r2SCAN meta-GGA gives the (311) face of cubic LiS8Sn4 (F-43m, No. 216) a surface energy per unit area of 0.23 J m⁻².

r2SCAN meta-GGA gives the (0001) face of hexagonal P4Si2W (P6_3/mmc, No. 194) a surface energy per unit area of 0.03 J m⁻².

r2SCAN meta-GGA gives the (100) surface of AgPd7O12 (P2/m) a surface energy per unit area of 1.17 J m⁻².

r2SCAN meta-GGA gives the (110) surface of P4O6 (Cmcm) a surface energy per unit area of 0.02 J m⁻².

r2SCAN meta-GGA gives the (10-12) face of hexagonal Al2Ge2Tm (P6_3/mmc, No. 194) a surface energy per unit area of 0.86 J m⁻².

r2SCAN meta-GGA predicts that the (001) face of monoclinic LiO32Sr15 (Cm, No. 8) has a surface energy per unit area of 0.32 J m⁻².

r2SCAN+rVV10 gives the (1-12) face of triclinic As2Ge3Sr16Te7 (P1, No. 1) (remark: may be polar) a surface energy per unit area of 0.70 J m⁻².

r2SCAN meta-GGA gives the (0001) face of trigonal B2HfN2O9Sn3Ti2 (P3, No. 143) a surface energy per unit area of 0.02 J m⁻².

DFT (PBEsol) gives the (010) surface of Sc7Pd39BeSn8Si (Imm2) a surface energy per unit area of 1.49 J m⁻².

r2SCAN meta-GGA predicts that the (01-12) surface of Sc2WAl3 (R-3m) has a surface energy per unit area of 1.95 J m⁻².

r2SCAN meta-GGA predicts that the (210) face of cubic FeOs (Pm-3m, No. 221) has a surface energy per unit area of 3.15 J m⁻².

r2SCAN meta-GGA gives the (001) face of monoclinic Ba5Nb2O11 (C2/c, No. 15) a surface energy per unit area of 0.62 J m⁻².